Computed values

the Mo3NaSe3(0001) surface (P6_3/m) (thickness t = 11.3 Å) was studied in DFT-PBE, where its γ_surf equals 0.9 J m⁻².
ordered AgAl0.5Ga0.5Te2 (I-4) was studied in DFT-r2SCAN, where its a-axis lattice constant equals 6.364 angstrom and its lattice constant c equals 12.12 angstrom.
Antimony incorporated on the platinum sublattice in F6LiPt (R-3) (1 in every 4 substituted) was studied in PW91 (remark: doubtful), where its mean density of states in a window of roughly ±0.4 eV centred on E_F equals 0.471 states/eV per atom.
Ni substituting for Si in ZrCuSiAs (P4/nmm) (25% Ni) was studied in DFT-r2SCAN, where its mean density of states in a window of roughly ±0.4 eV centred on E_F equals 0.316 states/eV per atom.
the Rh3Te4(001) surface (C2/m) (thickness t = 17.8 Å) was studied in DFT-PBEsol, where its mean density of states in a window of roughly ±0.2 eV centred on E_F equals 0.686 states/eV per atom.
GeMoSi (I4mm) was studied in DFT (LDA), where its elastic stiffness c33 equals 437.5 GPa and its elastic stiffness c44 equals 177.9 GPa.
Ga3AlP2As2 (R3m) was studied in DFT-PBEsol, where its formation energy per atom equals -0.4 eV per atom.
The (11-20) facet of YAlO3 (yttrium monoaluminate) (R-3c) (thickness t = 5.3 Å) was studied in HSE06@PBE, where its conduction band minimum below the vacuum level equals 2.0 eV.